crystal & space group & case & functional & remark & result & expt. \\
\hline
triclinic Co$_2$S$_{25}$ & P1, no. 1 & distant dopant pair & r2SCAN+rVV10 & - & calculated largest energy gap near the Fermi level 0.264 eV; calculated highest occupied to lowest unoccupied eigenvalue gap 0.104 eV & - \\
rhombohedral SrSi$_2$ & R-3m, no. 166 & neutral interstitial H atom, supercell of 24 atoms, under silicon-rich conditions & r2SCAN+SOC & doubtful: it includes the strain energy of another functional's geometry & E$_f$ 0.11 eV & - \\
triclinic ZnGaAlSe$_3$Te & P1, no. 1 & - & r2SCAN & - & calculated largest energy gap near the Fermi level 2.179 eV; calculated highest occupied to lowest unoccupied eigenvalue gap 2.179 eV & - \\
hexagonal Mg$_6$CoSn$_2$ & P-62m, no. 189 & neutral Sn self-interstitial, 27 atoms per supercell & PBEsol & - & density of states within about 0.4 eV of the Fermi energy 0.402 states/eV per atom; spin polarization P close to the Fermi level -5.07 %; total spin magnetic moment of the cell 0.676 μ_B; maximum local spin moment 0.442 μ_B & - \\
rhombohedral La$_8$SnBi$_4$Te$_3$ & R-3m, no. 166 & In-for-Bi substitution (site 1 of 2), 1 out of 8 & r2SCAN+SOC & - & density of states within about 0.4 eV of the Fermi energy 0.373 states/eV per atom & - \\
BaPtGa2 & R-3m & (11-20) surface, 8.6 Å film & HSE06 & - & work function Φ 3.19 eV & - \\
TaNbAsP & Cc & neutral Ta vacancy (site 2 of 2), 32-atom cell & HSE06 & - & calculated highest occupied to lowest unoccupied eigenvalue gap 0.000 eV & - \\
beta-MgMoO$_4$ & - & In-for-Mo substitution (site 1 of 2), 1 out of 4 & PBEsol & - & lattice parameter a 10.94 angstrom; lattice parameter b 8.918 angstrom; unit-cell parameter c 7.107 angstrom; mean distance between the dopant and its 4 nearest neighbours 2.021 angstrom; per-atom volume change ΔV/V$_0$ 1.696 % & - \\
tetragonal K$_2$HgSnSe$_4$ & I-42m, no. 121 & - & LC-ωPBE & - & calculated largest energy gap near the Fermi level 7.203 eV; calculated highest occupied to lowest unoccupied eigenvalue gap 7.203 eV & K2HgSnSe4 (tetragonal): band gap 2.01 eV \\
monoclinic Cd$_5$STe$_4$ & Cm, no. 8 & As-for-Te substitution (site 4 of 4), 1 out of 12 & HSE06 & - & calculated largest energy gap near the Fermi level 1.254 eV; calculated highest occupied to lowest unoccupied eigenvalue gap 0.000 eV & - \\
monoclinic Y$_5$ZrN$_6$ & C2/m, no. 12 & O-for-N substitution (site 1 of 2), 1 out of 18 & r2SCAN+D3(BJ) & - & density of states within about 0.4 eV of the Fermi energy 0.152 states/eV per atom & - \\
orthorhombic ScZnGaAl & Pmmm, no. 47 & neutral interstitial C atom, relative to the pure elements, supercell of 32 atoms & PBEsol & - & E$_f$ 1.01 eV & - \\
Mg3Y3CuZnGa & P3 & neutral C interstitial, 27-atom cell, from the pure elements & r2SCAN & - & E$_f$ 0.23 eV & - \\
tetragonal BaSnO$_3$ & I4/mcm, no. 140 & N-for-O substitution (site 2 of 2), 1 out of 18 & PBEsol & - & calculated highest occupied to lowest unoccupied eigenvalue gap 0.000 eV & - \\
WMo3Se3Te5 & P1 & neutral Te vacancy (site 5 of 5), 24-atom cell & rev-vdW-DF2 & - & calculated highest occupied to lowest unoccupied eigenvalue gap 0.027 eV & - \\
trigonal HgZn$_3$S$_4$(11-20) surface & P3m1, no. 156 & 7.7 Å slab & r2SCAN & - & calculated energy band gap 2.26 eV & - \\